Simulation summary

Compound, Symmetry, Case, Functional, Remark, Result
ordered W0.375Mo0.625, "Im-3m, #229", -, r2SCAN, -, "near-Fermi-level density of states (DOS, window half-width ≈ 0.2 eV) 0.501 states/eV per atom; Hill-averaged shear modulus GH 144.3 GPa; Hill Young's modulus EH 371.8 GPa; C11 523.1 GPa; C12 176.8 GPa; C44 127.8 GPa"
Ca2AgGa, "Fm-3m, #225", -, LDA, -, "near-Fermi-level density of states (DOS, window half-width ≈ 0.2 eV) 0.667 states/eV per atom; average vF 6.148 10⁵ m/s"
Zr2InZn, "P4/mmm, #123", -, LDA, -, "near-Fermi-level density of states (DOS, window half-width ≈ 0.2 eV) 0.805 states/eV per atom; average vF 3.055 10⁵ m/s"
Mg2PtSi, P63/mmc, -, HISS, -, "near-Fermi-level density of states (DOS, window half-width ≈ 0.2 eV) 0.160 states/eV per atom"
CaAuCuGe2, "I-4m2, #119", -, LDA, -, "near-Fermi-level density of states (DOS, window half-width ≈ 0.2 eV) 0.302 states/eV per atom"
SnGe3C2, Cm, at 2 GPa, HSE06, -, "near-Fermi-level density of states (DOS, window half-width ≈ 0.2 eV) 0.251 states/eV per atom"
CrP, I41md, on the lattice of VP, r2SCAN, -, "near-Fermi-level density of states (DOS, window half-width ≈ 0.2 eV) 0.681 states/eV per atom; average vF 1.678 10⁵ m/s; spin polarisation near the Fermi level 44.72 %; maximum site-projected spin moment 1.230 Bohr magnetons"
WRh2Al, I4/mmm, on the lattice of TaRh2Al, LDA, -, "near-Fermi-level density of states (DOS, window half-width ≈ 0.2 eV) 0.959 states/eV per atom; average vF 2.811 10⁵ m/s"
HfZrGeP, R3m, -, r2SCAN, -, "near-Fermi-level density of states (DOS, window half-width ≈ 0.2 eV) 0.659 states/eV per atom; average vF 3.014 10⁵ m/s; intraband plasma frequency ωp (isotropic average) 3.013 eV; unscreened plasma energy in the basal plane 3.183 eV; Drude plasma frequency for light polarized along c 2.639 eV; orientationally averaged ρλ figure of merit 17.02 10⁻¹⁶ Ω m²"
AuGaTe2, P3m1, -, LDA, -, "near-Fermi-level density of states (DOS, window half-width ≈ 0.2 eV) 0.635 states/eV per atom"
TaV3C2N2, "P3m1, #156", -, HSE06, -, "near-Fermi-level density of states (DOS, window half-width ≈ 0.2 eV) 0.505 states/eV per atom"
MoCd4, "Im-3m, #229", in the MoIn4 lattice, r2SCAN, -, "near-Fermi-level density of states (DOS, window half-width ≈ 0.2 eV) 0.775 states/eV per atom; spin polarisation near the Fermi level -25.91 %; maximum site-projected spin moment 1.998 Bohr magnetons"
AgCuZn4, C2/m, -, r2SCAN+D3(BJ)-ATM, -, "near-Fermi-level density of states (DOS, window half-width ≈ 0.2 eV) 0.200 states/eV per atom"
In2Te, "C2/m, #12", -, HSE06, doubtful, "near-Fermi-level density of states (DOS, window half-width ≈ 0.2 eV) 0.285 states/eV per atom"
Os3As2, "P-3m1, #164", applied [0001]–[11-20] shear of +3%, HSE06, -, "near-Fermi-level density of states (DOS, window half-width ≈ 0.2 eV) 0.465 states/eV per atom; elastic strain energy 4.574 meV/atom; shear stress component 3.458 GPa"
Ti2NiSi2, P4/mbm, -, LDA, -, "near-Fermi-level density of states (DOS, window half-width ≈ 0.2 eV) 0.589 states/eV per atom"
TaPd3, P63/mmc, -, vdW-DF3-opt2, -, "near-Fermi-level density of states (DOS, window half-width ≈ 0.2 eV) 0.486 states/eV per atom"
BaCu4P2, R-3m, -, PBEsol, -, "near-Fermi-level density of states (DOS, window half-width ≈ 0.2 eV) 0.282 states/eV per atom; Hill-averaged shear modulus GH 28.54 GPa; Hill Young's modulus EH 78.13 GPa; C11 172.3 GPa; C12 82.63 GPa; C13 57.74 GPa"
AuPt3, "Pmmm, #47", -, PBEsol, -, "near-Fermi-level density of states (DOS, window half-width ≈ 0.2 eV) 1.383 states/eV per atom; average vF 3.233 10⁵ m/s; intraband plasma frequency ωp (isotropic average) 6.276 eV; orientationally averaged ρλ figure of merit 5.959 10⁻¹⁶ Ω m²"
Ta2O3, "C2/c, #15", -, HSE06, -, "near-Fermi-level density of states (DOS, window half-width ≈ 0.2 eV) 0.125 states/eV per atom"
BaCd2AuZn, "I4mm, #107", in the BaMg2AuZn lattice, r2SCAN, -, "near-Fermi-level density of states (DOS, window half-width ≈ 0.2 eV) 0.585 states/eV per atom; intraband plasma frequency ωp (isotropic average) 5.145 eV; unscreened plasma energy in the basal plane 5.234 eV; Drude plasma frequency for light polarized along c 4.961 eV; orientationally averaged ρλ figure of merit 13.03 10⁻¹⁶ Ω m²; ρλ perpendicular to the c-axis 12.06 10⁻¹⁶ Ω m²"
BaTiP2, "R-3m, #166", in the BaZrP2 lattice, LDA, -, "near-Fermi-level density of states (DOS, window half-width ≈ 0.2 eV) 0.303 states/eV per atom; average vF 4.651 10⁵ m/s"
TiIrAuCu, "Pmmm, #47", in the TiIrRhCu lattice, SOGGA11, -, "near-Fermi-level density of states (DOS, window half-width ≈ 0.2 eV) 0.788 states/eV per atom; average vF 2.817 10⁵ m/s"
AuSn2, "R-3m, #166", -, r2SCAN-L, -, "near-Fermi-level density of states (DOS, window half-width ≈ 0.2 eV) 0.481 states/eV per atom; average vF 9.400 10⁵ m/s"